o-HfO2 [Pca21], N_{O} defect, charge 0, spin 1/2, on the O site with 3 Hf at a mean 2.10 Å, about C1 symmetry, nucleus: O with 4 Hf at 2.12 to 2.26 Å, 2.8 Å from the atom with the most spin / r²SCAN on HSE06 geometries (remark: the electron may be partly the host's own; in a test radical the isotropic part was over 25% off the all-electron value) / ¹⁷O A_iso -9.85 MHz / ¹⁷O axial hyperfine parameter b with A∥ = a + 2b -4.61 MHz
α-quartz SiO2 [P3221], nearest-neighbor P_{Si}–As_{Si} pair, charge +1, spin 1/2, about C1 symmetry, nucleus: O with 1 Si at 1.65 Å and 1 As at 1.72 Å, 1.72 Å from the atom with the most spin / DD-PBE0 on HSE06 geometries (remark: this charge is never the stable one) / ¹⁷O A_iso -47.6 MHz / ¹⁷O axial hyperfine parameter b with A∥ = a + 2b -8.88 MHz / eQV_zz/h at the ¹⁷O nucleus -8.50 MHz / net spin within the atom's Voronoi cell 0.045 electrons
α-Al2O3 [R-3c], Va_{Al} defect, charge -1, spin 1, about C1 symmetry, nucleus: O with 3 Al at 1.76 to 1.86 Å, 2.82 Å from the atom with the most spin / PBEsol on HSE06 geometries / ¹⁷O A_iso -2.66 MHz / ¹⁷O axial hyperfine parameter b with A∥ = a + 2b -6.99 MHz / eQV_zz/h at the ¹⁷O nucleus 1.37 MHz / net spin within the atom's Voronoi cell 0.090 electrons